Calculated properties

ordered Ga0.25Al0.75As0.25Sb0.75 (P3m1, trigonal) by PBEsol+D3(BJ) (remark: without LO-TO splitting) => ω_max(Γ) 360 cm⁻¹
ordered Mg0.25Cd0.25Zn0.5Se0.5S0.5 (C2, monoclinic), -2.25% biaxial strain in the (001) plane, other dimensions held by HSE06 hybrid DFT (remark: without LO-TO splitting) => ω_max(Γ) 381 cm⁻¹
NaZr2AsTe2 (R-3m) by r2SCAN meta-GGA (remark: without LO-TO splitting) => ω_max(Γ) 247 cm⁻¹
AuBO2 (Fmmm, orthorhombic) by r2SCAN meta-GGA (remark: without LO-TO splitting) => ω_max(Γ) 1205 cm⁻¹
Sc4Y3N7 (R3m, rhombohedral) by DFT (PBEsol) (remark: without LO-TO splitting) => ω_max(Γ) 604 cm⁻¹
ordered SnS0.8Se0.2 (I4/mmm, tetragonal) by DFT (PBEsol) (remark: without LO-TO splitting) => ω_max(Γ) 205 cm⁻¹
ZrSi2-type HfGe2, +1% uniaxial strain along [001] by r2SCAN meta-GGA (remark: without LO-TO splitting) => ω_max(Γ) 233 cm⁻¹
WSiGe (P3212, trigonal) by HSE06 hybrid DFT (remark: without LO-TO splitting) => ω_max(Γ) 370 cm⁻¹
AgHg2GaSe4 (I-42m, tetragonal) by PET-OMAD-S (machine-learned potential) (remark: without LO-TO splitting) => ω_max(Γ) 228 cm⁻¹
BaNiSi2 (R3m, rhombohedral) by SevenNet-0 (machine-learned potential) (remark: without LO-TO splitting) => ω_max(Γ) 298 cm⁻¹
ordered ZrSiTe0.5Se0.5 (P4mm, tetragonal), +1% biaxial strain in the (110) plane by HSE06 hybrid DFT (remark: without LO-TO splitting) => ω_max(Γ) 347 cm⁻¹
ordered Mg0.8Cd0.2Te (R3m, rhombohedral) by DFT (PBEsol) (remark: without LO-TO splitting) => ω_max(Γ) 277 cm⁻¹
RbLaSe2 (P-3m1, trigonal) by r2SCAN meta-GGA (remark: without LO-TO splitting) => ω_max(Γ) 168 cm⁻¹
Na2HgSiTe4 (I-42m) by HSE06 hybrid DFT (remark: without LO-TO splitting) => ω_max(Γ) 375 cm⁻¹
Ba2LiAuAs2 (P-6m2, hexagonal) by DFT (PBEsol) (remark: without LO-TO splitting) => ω_max(Γ) 350 cm⁻¹
KRbAl2Se4 (Pm) by DFT (PBEsol) (remark: without LO-TO splitting) => ω_max(Γ) 445 cm⁻¹
Sb3As (R-3m, rhombohedral) by SOGGA (remark: doubtful: it relaxed to a cell whose proportions differ from the given one's by over 8%; without LO-TO splitting) => ω_max(Γ) 162 cm⁻¹
LaCuTe (P-6m2), on the lattice of LaPdTe by DFT (PBEsol) (remark: without LO-TO splitting) => ω_max(Γ) 166 cm⁻¹
Lu3C2 (P-3m1, trigonal) by MACE-MPA-0 (machine-learned potential) (remark: without LO-TO splitting) => ω_max(Γ) 451 cm⁻¹
V3Zn4 (P6/mmm) by PET-MAD-S 1.6 (machine-learned potential) (remark: without LO-TO splitting) => ω_max(Γ) 273 cm⁻¹
CdSiF6 (R-3, rhombohedral), +2% biaxial strain in the (10-10) plane by r2SCAN meta-GGA (remark: without LO-TO splitting) => ω_max(Γ) 709 cm⁻¹
Zn4HgSeTe4 (I-4) by MACE-MPA-0 (machine-learned potential) (remark: without LO-TO splitting) => ω_max(Γ) 182 cm⁻¹
Ta2CrFe (Fm-3m, cubic) by HSE06 hybrid DFT (remark: without LO-TO splitting) => ω_max(Γ) 317 cm⁻¹
Sn4S2SeTe (R3m) by DFT (PBEsol) (remark: without LO-TO splitting) => ω_max(Γ) 216 cm⁻¹